Calculated properties

In2AlN3 in P3m1, trigonal, -1.5% strain along [0001], no Poisson relaxation by r2SCAN => mean NN distance 2.007 Å, distance from indium to the closest atom in its first coordination shell 2.109 Å, longest In–X distance (X = first-shell neighbor) 2.169 Å
Ti4CuAg in P4/mmm, tetragonal, constrained to the Ti4AuAg lattice by r2SCAN => mean NN distance 2.811 Å, mean bond length between the Cu site and its 12 nearest neighbours 2.818 Å